Computed values

When an O atom (bonded to 1 In, 1 Ga and 1 Zn at 1.81 to 2.09 Å) in a-InGaZnO4 obtained at a quenching rate of 3 K ps⁻¹ (defect-free, melt-quenched sample 5) is calculated with HSE06 on r²SCAN geometries (remark: such values missed their lab check; a learned potential made the glass), the ¹⁷O quadrupolar coupling constant C_Q is 5.23 MHz.